Compound	Space group	Theory	Result
Au3Ge	Pmmn	r2SCAN meta-GGA	calculated density 15.50 g cm⁻³; average nearest-neighbor distance 2.839 Å; lattice parameter along the a axis 4.901 Å; cell parameter along the b axis 5.845 Å; c-axis length 4.964 Å; ⟨d⟩ from the Au site to its 12 NNs 2.931 Å
Co2 Rh1	Fd-3m	MACE-MPA-0 (machine-learned potential)	Hill shear modulus 92.60 GPa; isotropic Young's modulus in the Voigt–Reuss–Hill (VRH) scheme 245.0 GPa; elastic tensor component C$_{11}$ 332.2 GPa; elastic tensor component C$_{12}$ 180.1 GPa; elastic tensor component C$_{44}$ 105.6 GPa; Voigt-Reuss-Hill Poisson ratio ν$_{VRH}$ 0.323